DFT results

crystal	space group	functional	result
orthorhombic AuNaSe	Fddd, orthorhombic	HSE06	computed band gap 2.6 eV
double perovskite BiLaO6Sr2	-	PBE	computed direct gap Eg^dir 2.07 eV
tetragonal Co2Pt2Rh	I4mm, tetragonal	r2SCAN	maximum atomic magnetic moment μ_max 2.26 μ_B; saturation magnetic polarisation Js 1.02 T; absolute DOS spin polarization at EF 47 %; ferromagnetic stabilization energy relative to the lowest competing magnetic order 13.7 meV per magnetic atom
orthorhombic Ca2NPSr	Pnma, orthorhombic	r2SCANh	net spin moment 0.0 μB/atom